{"compound": "VNbCa3O8", "space_group": "#8", "method": "hybrid DFT (HSE06)", "avg. distance from V to its 4 NNs [angstrom]": 1.707, "avg. distance from Nb to its 4 NNs [angstrom]": 1.831}
{"compound": "VNbGaCrO8", "space_group": "#8", "method": "hybrid DFT (HSE06)", "avg. distance from V to its 4 NNs [angstrom]": 1.718, "avg. distance from Nb to its 4 NNs [angstrom]": 1.837}